DFT results

an N vacancy with added Cl near the interface of SiO2 on Si3N4, 1.1 Å into the amorphous SiO2 from interface 1; r2SCAN meta-GGA (remark: one site in one model; shallow levels aren't counted); stable charge with the Fermi level at the CBM of amorphous Si3N4 0.00 e